Calculated properties

[HSE06 on r²SCAN geometries] cubic BN (F-43m) with O on 6.25% of the N sites (5.3×10²¹ cm⁻³), periodic array of neutral dopants, at the undoped r2SCAN lattice, no spin-orbit coupling (remark: not checked against measurements): unfolded-band spectral weight at k_F = 66 %, contribution of oxygen orbitals to the band on the Fermi surface (FS) = 9.5 %, fraction of the band on the replaced host atom prior to doping, at the Fermi surface = 2.2 %
[LAK on r²SCAN geometries] bulk BAs (F-43m) in which 1.56% of the boron sites are occupied by zinc (impurity density 5.7×10²⁰ cm⁻³), periodic array of neutral dopants, at the undoped r2SCAN lattice, no spin-orbit coupling (remark: not checked against measurements): unfolded-band spectral weight at k_F = 70 %, contribution of zinc orbitals to the band on the Fermi surface (FS) = 6.9 %, fraction of the band on the replaced host atom prior to doping, at the Fermi surface = 0.7 %
[TASK on r²SCAN geometries] Si (Fd-3m) with Zn on 3.12% of the Si sites (1.5×10²¹ cm⁻³), periodic array of neutral dopants, at the undoped r2SCAN lattice, no spin-orbit coupling (remark: not checked against measurements; the band is ill-defined at some k-points): unfolded-band spectral weight at k_F = 58 %, contribution of zinc orbitals to the band on the Fermi surface (FS) = 9.5 %, fraction of the band on the replaced host atom prior to doping, at the Fermi surface = 3.1 %